First-principles data

When stannite-type Cu2HgSiTe4 (under uniaxial strain of -0.8% in the [100] direction) is calculated with GGA-PBEsol, the lowest optical phonon at the zone centre (negative if imaginary) is 35.69 cm⁻¹.
When AuAlS2 (I4/mcm) (keeping the InAlS2 lattice) is calculated with r2SCAN meta-GGA, the lowest optical phonon at the zone centre (negative if imaginary) is -161.0 cm⁻¹.